Simulation summary

Formula, Symmetry, Case, Theory, Remark, Result, measured
Ti at the Σ3 (110) twist grain boundary in bcc Mo, -, one solute atom per 0.84 nm², RPBE, the same calculation in r2SCAN missed its lab check, segregation energy from a substitutional site in bulk Mo (negative if bound) (most stable site) 0.12 eV, -
amorphous InGaZnO_x (In/Ga/Zn molar ratio 1/3/6), -, "In atom (neighbours O at 2.05, 2.21, 2.24 and 2.30 Å; H at 1.72 Å; nearest metal Zn at 3.02 Å; 1.72 Å from the defect) at an O vacancy holding two H (charge 0; as two H on metals; the missing O was bonded to 1 In, 1 Ga and 2 Zn; nearest metals Ga at 1.8 Å, Zn at 1.8 Å, Zn at 2.5 Å, In at 2.9 Å and Zn at 3.5 Å)", LAK on r²SCAN geometries, "such values missed their lab check, which had only other elements; a learned potential made the glass; includes a lasting rearrangement of the glass", quadrupole coupling C_Q of ¹¹⁵In -560 MHz; field-gradient asymmetry η 0.69, -
Y-doped wurtzite Al0.67Sc0.33N with Y on 8.33% of cation sites, -, "(0001) film, +2% biaxial strain, one Al28Sc16Y4N48 SQS", r²SCAN+rVV10, -, mean Bader charge of Al 2.49 e; mean Bader charge of Sc 1.88 e; mean Bader charge of Y 1.97 e; mean Bader charge of N -2.24 e, -
boron monoarsenide (BAs), F-43m, "P substituting for As at the (111) coherent twin boundary, rotational twin, charge state 0", HSE06 on r²SCAN geometries (VASP), not checked against measurements, "segregation energy (on the site nearest the fault plane, negative if bound) 0.035 eV; segregation energy (on the lowest site near the fault, negative if bound) -0.001 eV", -
gas-phase dissociation TeMe⁻ → Te + CH3⁻, -, -, ωB97M-V//ωB97X-D3(BJ), not checked against measurements, dissociation energy at 0 K 3.83 eV, -
clean TiN(100), -, "reaction HfCp2Me2 → Hf(C5H5)2Me* + Me* (HfCp2Me2 = bis(cyclopentadienyl)dimethylhafnium), supercell area 1.16 nm², p_gas = 10 Pa", transition-state theory on rev-vdW-DF2//r²SCAN+rVV10, "this method missed its lab check on sticking probabilities; the product can fall back, so it assumes a further step that takes 1 s", "log10 of the net rate per site in s⁻¹, ignoring competing reactions (150 °C) -13.8; log10 of the net rate per site in s⁻¹, ignoring competing reactions (250 °C) -13.7; log10 of the net rate per site in s⁻¹, ignoring competing reactions (350 °C) -13.6; log10 of the net rate per site in s⁻¹, ignoring competing reactions (450 °C) -13.5", -
amorphous InGaZnO_x (In/Ga/Zn molar ratio 1/3/2), -, "In atom (bonded to 6 O at 2.08 to 2.28 Å), pristine, quenched model 4", LAK on r²SCAN geometries, "such values missed their lab check, which had only other elements; a learned potential made the glass", quadrupole coupling C_Q of ¹¹⁵In -218 MHz, -
gaseous InMe(nBu), -, name: butyl(methyl)indium, ωB97M-V//ωB97X-D3(BJ), -, change in the cation's energy on relaxing from the neutral's geometry -1.10 eV; change in the anion's energy on relaxing from the neutral's geometry -0.41 eV, -
glassy InGaZnO4, -, "O atom (bonded to 1 Ga and 2 Zn; 3.26 Å from the defect) at an O vacancy holding one H (charge +1; as H on metal; the missing O was bonded to 2 Ga and 2 Zn; nearest metals Zn at 1.7 Å, Ga at 1.7 Å, Ga at 2.3 Å, Zn at 2.6 Å and Zn at 3.6 Å)", r2SCAN, "not checked against measurements; a learned potential made the glass; without the cell's charged background, about 0.2 eV higher per unit of positive charge; with the core hole its sign may differ", initial-state O 1s binding-energy shift (relative to its element's mean in the defect-free film) 0.08 eV; initial-state O 1s binding-energy shift (relative to the same atom without the defect) -0.06 eV, -
C interstitial solute at the 22° (10 -9 -1 7)/(5 -11 6 7) asymmetric GB in hcp-Ru, -, "101 sites prescreened with a machine-learned potential, this one at rank 42 from the most stable, 0.84 solute atoms per square nanometre", r2SCAN, not checked against measurements; the solute changed the boundary's structure, segregation energy from its most stable site in bulk Ru (negative if bound) -0.75 eV, -
4H-carborundum, P6_3mc, "Mn interstitial, 4H structure, charge state +1, electron-phonon scattering not included, defect density 1e20 cm^-3", PBEsol (partly with r²SCAN force constants) + T-matrix and Boltzmann transport, the same calculation in r2SCAN missed its lab check on dopants that give free carriers; the defect's scattering is probably a little low, mean phonon-defect scattering rate (2 THz) 0.38 ns⁻¹; mean phonon-defect scattering rate (3 THz) 2.1 ns⁻¹; mean phonon-defect scattering rate (4 THz) 7.3 ns⁻¹; mean phonon-defect scattering rate (6 THz) 46 ns⁻¹; mean phonon-defect scattering rate (8 THz) 120 ns⁻¹; mean phonon-defect scattering rate (12 THz) 110 ns⁻¹, -
a-SiO2 (4.1 OH/nm²), -, "reaction O-H* + Hf(MeCp)2Me(OMe) → O-Hf(MeCp)2Me* + MeOH (Hf(MeCp)2Me(OMe) = methoxo(methyl)bis(methylcyclopentadienyl)hafnium) at a full inhibitor layer of (dimethylamino)trimethylsilane (bound by SiMe3(NMe2) + H* → SiC3H9* + C2H7N; 2.8 per nm²), supercell area 1.45 nm², p_gas = 10 Pa", transition-state theory on r²SCAN+rVV10, not checked against measurements; a higher saddle may lie on the way; one patch of a glass that a learned potential made; the slab has a lower form; with estimated vibrations, Arrhenius activation energy of the reaction from the adsorbed state (250 °C) 3.11 eV; log10 of the prefactor of the reaction from the adsorbed state in s⁻¹ (250 °C) 10.1; log10 of the rate constant of the reaction from the adsorbed state in s⁻¹ (250 °C) -19.9; log10 of the reaction probability per collision (250 °C) -32.9, -
process BF3(OH2)(g) + e⁻ → BF2(OH2)(g) + F⁺(g) + 2e⁻, -, -, PBE0-D3(BJ)//ωB97X-D3(BJ), not checked against measurements, thermochemical threshold energy at 0 K 24.59 eV, -
wurtzite AlN, P63mc, "Y on Al's site next to a vacancy of Al, net spin 1 μB at charge -2 and 0 μB at charge -3, in a metastable form at charge -2", DD-r²SCAN, -, mass-weighted displacement ΔQ between the charge states (-2/-3) 2.19 amu^½ Å; largest displacement of an atom between the charge states (-2/-3) 0.30 Å, -
gaseous SiH2(NMe3), -, name: dihydrido(trimethylamine)silicon, ωB97M-V//ωB97X-D3(BJ), not checked against measurements; the ion is at best metastable, anion vertical detachment energy (the anion is in loosely held pieces) 1.11 eV, -
a-Al2O3 (7.2 OH/nm²), -, "reaction O-H* + Hf(MeCp)2Me(OMe) → O-Hf(MeCp)2(OMe)* + CH4 (Hf(MeCp)2Me(OMe) = methoxo(methyl)bis(methylcyclopentadienyl)hafnium), supercell area 2.22 nm², p_gas = 10 Pa", transition-state theory on rev-vdW-DF2//r²SCAN+rVV10, this method missed its lab check on sticking probabilities; one patch of a glass that a learned potential made; the slab has a lower form, log10 of the reverse rate constant in s⁻¹ (250 °C) -9.3; log10 of the reaction probability per collision (250 °C) -4.5, -
amorphous Ga-Zn-O with Ga:Zn = 5:1, -, "O atom (bonded to 2 Ga; 3.99 Å from the defect) at an O vacancy holding one H (charge -1; as H on metal; the missing O was bonded to 2 Ga and 2 Zn; nearest metals Ga at 1.4 Å, Ga at 1.7 Å, Ga at 2.1 Å, Ga at 3.0 Å and Ga at 3.6 Å)", r2SCAN, "such values missed their lab check; a learned potential made the glass; metals trap two of the electrons, and in HSE06 such forms are almost never as stable as charge +1", quadrupole coupling C_Q of ¹⁷O 5.85 MHz; field-gradient asymmetry η 0.60, -
Ge(100) 2×1 with both atoms of every dimer bearing one Br, -, "etch step (*Ge)2(*GeBr)GeBr → the surface without it + GeBr2(g) (GeBr2 leaving, with its neighbour's Br), periodic surface cell, 1.28 nm² in area", rev-vdW-DF2//r²SCAN+rVV10, not checked against measurements; for the first to leave a perfect terrace, "reaction energy (to the adsorbed products, before desorption) 1.97 eV", -
zircon-type hafnium(IV) silicate, -, "N at the O position paired with an O monovacancy, charge 0, spin 1/2, about Cs symmetry, nucleus: Hf with 7 O at 2.04 to 2.23 Å, 3.71 Å from the atom with the most spin", PBEsol on HSE06 geometries, this charge is never the stable one; the isotropic part lacks core polarization, isotropic ¹⁷⁷Hf hyperfine coupling a 55.6 MHz; axial ¹⁷⁷Hf hyperfine coupling b (A∥ = a + 2b) 6.55 MHz, -
GaLi, Fd-3m, -, r2SCAN, -, lattice constant a 6.172 Å, a = 6.208 Å (NaTl type (B32))
gas-phase silylation Cu(dmap)2 + SiH4 → Cu(SiH3)(dmap) + Hdmap, -, "Hdmap: 1-dimethylamino-2-propanol, dmap: 1-dimethylamino-2-propoxide", PW6B95-D3(BJ)//ωB97X-D3(BJ), not checked against measurements, reaction enthalpy at 298 K 107.4 kJ/mol, -
gas-phase formation of the bare Sc⁺ ion via e⁻ + Sc(SH) → Sc⁺ + SH + 2e⁻, -, -, r²SCAN-D4//ωB97X-D3(BJ), not checked against measurements; a ground state's spin is unsure; an electronic state is unsure, thermochemical threshold energy at 0 K 9.73 eV, -
Sr-substituted polar orthorhombic Hf0.25Zr0.75O2 with Sr on 3.12% of cation sites and 1.56% of the O sites vacant to compensate it, -, "cell and ions relaxed to zero stress, single Zr24Hf7SrO63 SQS cell, single-domain state, 1 along the long axis, 3 along P measured from the fluorite phase", r2SCAN, not checked against measurements, piezoelectric constant e33 -1.37 C/m²; piezoelectric constant e31 -1.75 C/m²; piezoelectric constant e32 -1.84 C/m²; piezoelectric constant e15 -0.30 C/m²; piezoelectric constant e24 0.62 C/m², -
CaCuIn2, Cmcm, "r2SCAN structure, axes a < c < b", PBEsol, -, "product ρλ of resistivity and mean free path (constant mean free path, along a) 16.4 ×10⁻¹⁶ Ω m²; product ρλ of resistivity and mean free path (constant mean free path, along b) 21.2 ×10⁻¹⁶ Ω m²; product ρλ of resistivity and mean free path (constant mean free path, along c) 19.8 ×10⁻¹⁶ Ω m²; product ρλ of resistivity and mean free path (constant mean free path, from the conductivity's mean over directions) 18.9 ×10⁻¹⁶ Ω m²", -